Simulation summary

Compound; System; Method; Remark; Result
amorphous Si3N4; Br on N's site; hybrid DFT (HSE06); "this method failed its lab check in oxides; a learned potential made the glass"; CTL standard deviation across sites, (0/-1), relative to E_VBM 0.50 eV
amorphous Si2N2O; C on N's site; hybrid DFT (HSE06); "this method failed its lab check in oxides; a learned potential made the glass; often metastable"; CTL standard deviation across sites, (+2/+1), relative to E_VBM 0.53 eV
amorphous La2O3; interstitial Co; hybrid DFT (HSE06); "this method failed its lab check; a learned potential made the glass"; CTL standard deviation across sites, (+4/+3), relative to E_VBM 0.25 eV
a-Hf–O (33.3 at.% Hf and 66.7 at.% O); interstitial Co; hybrid DFT (HSE06); "this method failed its lab check; a learned potential made the glass; the carrier often lies away from the defect"; "CTL standard deviation across sites, (+4/+3), relative to E_VBM 0.71 eV; CTL standard deviation across sites, (+4/+2), relative to E_VBM 0.32 eV"